We ran r²SCAN + spin-orbit coupling on VMo2NiP4 (P-3m1, No. 164) and found that its orbital moment of V with magnetisation in the [0.50 1 0.29] direction is 0.000 μ_B.

We ran r²SCAN + spin-orbit coupling on Ti2MnSi2 (P4/mbm, No. 127) and found that its m_orb(Ti) for M ∥ c is -0.012 μ_B, its m_orb(Mn) for M ∥ c is 0.011 μ_B, its m_orb(Ti) for M ∥ a is -0.009 μ_B and its m_orb(Mn) for M ∥ a is 0.013 μ_B.

We ran r²SCAN + spin-orbit coupling on MnZrTe4 (P2/m, No. 10) and found that its orbital moment of Mn with magnetisation in the [1 0 0.56] direction is 0.069 μ_B, its orbital moment of Zr with magnetisation in the [1 0 0.56] direction is 0.006 μ_B and its orbital moment μL of Zr for b-axis magnetisation is 0.010 μ_B.

We ran r²SCAN + spin-orbit coupling on Ni4IrPt4 (I4/mmm, No. 139) and found that its m_orb(Ni) for M ∥ c is 0.039 μ_B, its m_orb(Ir) for M ∥ c is 0.136 μ_B, its m_orb(Pt) for M ∥ c is 0.097 μ_B, its m_orb(Ni) for M ∥ a is 0.004 μ_B, its m_orb(Ir) for M ∥ a is 0.209 μ_B and its m_orb(Pt) for M ∥ a is 0.106 μ_B.

When ScCo4Sb2 (P42/mnm, No. 136) is calculated with r²SCAN + spin-orbit coupling, the m_orb(Sc) for M ∥ c is 0.011 μ_B and the m_orb(Sc) for M ∥ a is 0.007 μ_B.

We ran r²SCAN + spin-orbit coupling on Ni6Pt2Sb (P-1, No. 2) and found that its orbital moment of Pt with magnetisation in the [1 −0.36 −0.61] direction is 0.100 μ_B and its orbital moment of Pt with magnetisation in the [−0.27 1 −0.26] direction is 0.088 μ_B.

When MnAlGe (Pnma) is calculated with r²SCAN + spin-orbit coupling, the m_orb(Mn) for M ∥ a is 0.019 μ_B and the orbital moment μL of Mn for b-axis magnetisation is 0.017 μ_B.

We ran r²SCAN + spin-orbit coupling on FeNi5Pt6 (Cmmm, No. 65) and found that its m_orb(Fe) for M ∥ a is 0.074 μ_B and its m_orb(Fe) for M ∥ c is 0.073 μ_B.

When CoPd5P (P4/mmm) is calculated with r²SCAN + spin-orbit coupling, the m_orb(P) for M ∥ c is 0.000 μ_B and the m_orb(P) for M ∥ a is 0.002 μ_B.

When Mg2MnTi3S8 (R-3m) is calculated with r²SCAN + spin-orbit coupling, the m_orb(Mn) for M ∥ c is 0.003 μ_B and the m_orb(Mn) for M ∥ a is 0.004 μ_B.

When FeClF6 (P21, No. 4) is calculated with r²SCAN + spin-orbit coupling, the orbital moment μL of Fe for b-axis magnetisation is 0.012 μ_B and the orbital moment of Fe with magnetisation in the [1 0 0.70] direction is 0.012 μ_B.

We ran r²SCAN + spin-orbit coupling on MnCu3 (I4/mmm) and found that its m_orb(Mn) for M ∥ c is 0.011 μ_B and its m_orb(Mn) for M ∥ a is 0.011 μ_B.

When MnSn3Se4 (Cmmm, No. 65) is calculated with r²SCAN + spin-orbit coupling, the orbital moment of Mn with magnetisation in the [0.06 1 0] direction is 0.012 μ_B and the orbital moment of Mn with magnetisation in the [1 −0.03 0] direction is 0.015 μ_B.

We ran r²SCAN + spin-orbit coupling on Sc2ZrCo2 (C2/c) and found that its orbital moment of Sc with magnetisation in the [0.20 0 1] direction is -0.004 μ_B, its orbital moment of Co with magnetisation in the [0.20 0 1] direction is 0.029 μ_B and its orbital moment μL of Co for b-axis magnetisation is 0.026 μ_B.

We ran r²SCAN + spin-orbit coupling on LaMnAgSi2 (I-4m2, No. 119) and found that its m_orb(Mn) for M ∥ c is 0.005 μ_B and its m_orb(Mn) for M ∥ a is 0.008 μ_B.

When CrRh2 (Cmcm) is calculated with r²SCAN + spin-orbit coupling, the orbital moment of Cr with magnetisation in the [1 0.11 0] direction is 0.019 μ_B and the Cr orbital moment for magnetization along [3 −1 0] is 0.009 μ_B.